According to HSE06 on r2SCAN geometries, an O atom (bonded to 1 Ga and 2 Zn; 3.45 Å from the defect) at an O vacancy (charge +2; the missing O was bonded to 2 Ga and 1 Zn; nearest metals Zn at 2.6 Å, Zn at 3.0 Å, Ga at 3.1 Å, Ga at 3.2 Å and Ga at 3.6 Å) in amorphous Ga-Zn mixed oxide with a molar Ga-to-Zn ratio of 2:1 (remark: such values missed their lab check; a learned potential made the glass) has a ¹⁷O quadrupolar coupling constant C_Q of 5.11 MHz. According to HSE06 on r2SCAN geometries, an O atom (bonded to 2 In and 2 Ga at 1.86 to 2.26 Å) in amorphous In-Ga oxide (In:Ga = 2:1) (defect-free, quenched sample 8) (remark: such values missed their lab check; a learned potential made the glass) has a ¹⁷O quadrupolar coupling constant C_Q of -2.49 MHz. According to LAK on r2SCAN geometries, an O atom (bonded to 1 In and 2 Ga; 3.10 Å from the defect) at an O vacancy holding one H (charge +1; as H on metal; the missing O was bonded to 3 In and 1 Ga; nearest metals In at 2.5 Å, In at 2.5 Å, In at 2.7 Å, Ga at 2.7 Å and In at 3.0 Å) in amorphous In-Ga mixed oxide with a molar In-to-Ga ratio of 1:1 (remark: such values missed their lab check; a learned potential made the glass; includes a lasting rearrangement of the glass) has a ¹⁷O quadrupolar coupling constant C_Q of 4.80 MHz. At the r²SCAN level, an O atom (bonded to 1 In and 3 Zn at 1.95 to 2.29 Å) in amorphous In-Zn mixed oxide with a molar In-to-Zn ratio of 1:5 (defect-free, melt-quenched sample 6) (remark: such values missed their lab check; a learned potential made the glass) shows a ¹⁷O quadrupolar coupling constant C_Q of -2.93 MHz and an electric-field-gradient (EFG) asymmetry η of 0.23. According to r²SCAN, an O atom (bonded to 3 Ga at 1.85 to 1.94 Å) in amorphous Ga-Zn mixed oxide with a molar Ga-to-Zn ratio of 5:1 (defect-free, melt-quenched sample 4) (remark: such values missed their lab check; a learned potential made the glass) has a ¹⁷O quadrupolar coupling constant C_Q of 6.72 MHz and an electric-field-gradient (EFG) asymmetry η of 0.21. At the LAK on r2SCAN geometries level, an O atom (bonded to 1 In and 2 Ga; 3.73 Å from the defect) at an O vacancy holding two H (charge +2; as one H on metal and a hydroxyl; the missing O was bonded to 3 Ga; nearest metals Ga at 2.0 Å, Ga at 2.1 Å, Ga at 2.3 Å, Ga at 2.8 Å and Ga at 3.1 Å) in amorphous In-Ga mixed oxide with a molar In-to-Ga ratio of 1:2 (remark: such values missed their lab check; a learned potential made the glass) shows a ¹⁷O quadrupolar coupling constant C_Q of 4.75 MHz. At the r²SCAN level, an O atom (bonded to 2 In and 2 Zn; 3.31 Å from the defect) at an O vacancy holding two H (charge +2; as one H on metal and a hydroxyl; the missing O was bonded to 2 In and 1 Ga; nearest metals Ga at 1.8 Å, In at 2.3 Å, In at 2.4 Å, Zn at 3.4 Å and Zn at 3.7 Å) in amorphous phase of In-Ga-Zn-O with 5:1:6 cation stoichiometry (remark: such values missed their lab check; a learned potential made the glass) shows a ¹⁷O quadrupolar coupling constant C_Q of -3.11 MHz and an electric-field-gradient (EFG) asymmetry η of 0.73. At the r²SCAN level, an O atom (bonded to 2 Ga and 2 Zn; 3.49 Å from the defect) at interstitial H (charge +1; as a hydroxyl; nearest metals Zn at 2.3 Å, Ga at 2.6 Å, Ga at 2.6 Å, Zn at 2.6 Å and Zn at 2.7 Å) in amorphous Ga-Zn oxide (Ga:Zn = 1:1) (remark: such values missed their lab check; a learned potential made the glass; the sign means little, as η is near 1) shows a ¹⁷O quadrupolar coupling constant C_Q of 2.10 MHz and an electric-field-gradient (EFG) asymmetry η of 0.99. According to r²SCAN, an O atom (bonded to 2 In and 2 Zn; 3.22 Å from the defect) at interstitial H (charge +1; as a hydroxyl; nearest metals Zn at 2.4 Å, Zn at 2.4 Å, Zn at 2.6 Å, In at 2.6 Å and In at 2.9 Å) in amorphous In-Zn mixed oxide with a molar In-to-Zn ratio of 1:3 (remark: such values missed their lab check; a learned potential made the glass) has a ¹⁷O quadrupolar coupling constant C_Q of -2.37 MHz and an electric-field-gradient (EFG) asymmetry η of 0.50. At the r²SCAN level, an O atom (bonded to 4 In; 2.85 Å from the defect) at an O vacancy holding one H (charge +1; as H on metal; the missing O was bonded to 2 In and 1 Zn; nearest metals Zn at 1.9 Å, In at 2.2 Å, In at 2.6 Å, Zn at 2.7 Å and In at 3.3 Å) in amorphous In-Zn mixed oxide with a molar In-to-Zn ratio of 5:1 (remark: such values missed their lab check; a learned potential made the glass; includes a lasting rearrangement of the glass) shows a ¹⁷O quadrupolar coupling constant C_Q of 4.07 MHz and an electric-field-gradient (EFG) asymmetry η of 0.55. According to HSE06 on r2SCAN geometries, an O atom (bonded to 3 Ga at 1.84 to 1.92 Å) in amorphous-phase Ga2O3 (defect-free, melt-quenched sample 6) (remark: such values missed their lab check; a learned potential made the glass) has a ¹⁷O quadrupolar coupling constant C_Q of 5.44 MHz. According to LAK on r2SCAN geometries, an O atom (bonded to 3 Ga; 3.75 Å from the defect) at an O vacancy holding two H (charge +2; as one H on metal and a hydroxyl; the missing O was bonded to 2 Ga and 1 Zn; nearest metals Ga at 1.9 Å, Ga at 2.2 Å, Zn at 2.6 Å, Ga at 3.0 Å and Ga at 3.6 Å) in amorphous phase of In-Ga-Zn-O with 1:4:1 cation stoichiometry (remark: such values missed their lab check; a learned potential made the glass) has a ¹⁷O quadrupolar coupling constant C_Q of 5.95 MHz. According to LAK on r2SCAN geometries, an O atom (bonded to 2 In and 1 Ga; to 3 In without the defect; 2.74 Å from the defect) at an O vacancy holding two H (charge 0; as two H on metals; the missing O was bonded to 2 In, 1 Ga and 1 Zn; nearest metals Zn at 1.7 Å, Ga at 2.0 Å, In at 2.8 Å, In at 2.8 Å and In at 3.2 Å) in amorphous phase of In-Ga-Zn-O with 3:2:1 cation stoichiometry (remark: such values missed their lab check; a learned potential made the glass; includes a lasting rearrangement of the glass) has a ¹⁷O quadrupolar coupling constant C_Q of 5.07 MHz. According to r²SCAN, an O atom (bonded to 1 In, 1 Ga and 1 Zn; 2.74 Å from the defect) at an O vacancy with one H 2.2 Å away (charge -1; as H on metal; the missing O was bonded to 2 Ga and 1 Zn; the metals nearest to the vacant site are Ga at 1.6 Å, Ga at 1.6 Å, Zn at 2.1 Å, Ga at 3.2 Å and Zn at 3.4 Å) in amorphous InGaZnO4 quenched at 3 K/ps (remark: such values missed their lab check; a learned potential made the glass; metals trap two of the electrons, and in HSE06 such forms are almost never as stable as charge +1) has a ¹⁷O quadrupolar coupling constant C_Q of -4.67 MHz and an electric-field-gradient (EFG) asymmetry η of 0.80. At the HSE06 on r2SCAN geometries level, an O atom (bonded to 5 Zn at 1.95 to 2.27 Å) in amorphous Ga-Zn mixed oxide with a molar Ga-to-Zn ratio of 1:5 (defect-free, melt-quenched sample 7) (remark: such values missed their lab check; a learned potential made the glass; the sign means little, as η is near 1) shows a ¹⁷O quadrupolar coupling constant C_Q of -3.32 MHz. At the r²SCAN level, an O atom (bonded to 3 In; 3.74 Å from the defect) at interstitial H (charge +1; as a hydroxyl; nearest metals Zn at 2.4 Å, In at 2.6 Å, In at 2.7 Å, In at 2.7 Å and Zn at 3.0 Å) in amorphous In-Zn mixed oxide with a molar In-to-Zn ratio of 2:1 (remark: such values missed their lab check; a learned potential made the glass; includes a lasting rearrangement of the glass) shows a ¹⁷O quadrupolar coupling constant C_Q of 5.05 MHz and an electric-field-gradient (EFG) asymmetry η of 0.20.